{"compound": "Tl2Cu2SnS4", "space_group": "Ibam", "method": "the study of doping limits (r²SCAN+rVV10, against HSE06's band edges)", "p-type doping limit above the valence-band top [eV]": 0.22}
{"compound": "monoclinic Mg2SnGeN4", "space_group": "No. 7", "method": "the study of doping limits (r²SCAN, against HSE06's band edges)", "p-type doping limit above the valence-band top [eV]": 1.18, "n-type doping limit below the conduction-band bottom [eV]": 0.17, "higher doping limit [eV]": 1.18}
{"compound": "cubic Dy3Ag3Bi4", "space_group": "No. 220", "method": "the study of doping limits (r²SCAN, against HSE06's band edges)", "p-type doping limit above the valence-band top [eV]": -0.30, "n-type doping limit below the conduction-band bottom [eV]": 0.41}
{"compound": "L-SbOF", "method": "the study of doping limits (r²SCAN+rVV10, against HSE06's band edges)", "p-type doping limit above the valence-band top [eV]": 1.08, "n-type doping limit below the conduction-band bottom [eV]": 1.61}